First-principles data

We ran DD-PBE0 on HSE06 geometries on the fluorine-chlorine pair ($\mathrm{F_{i}}$–$\mathrm{Cl_{O}}$) in monoclinic zirconium(IV) oxide (P2$_1$/c) (defect charge +1, S = 1/2, O position (3 × Zr, d$_{avg}$ = 2.09 Å), ~C1 point symmetry) (remark: this charge is never the stable one) and found that its total net spin on chlorine atoms is 0.25 electrons, its total net spin on fluorine atoms is 0.01 electrons, its total net spin on oxygen atoms is 0.76 electrons and its total net spin on zirconium atoms is -0.02 electrons.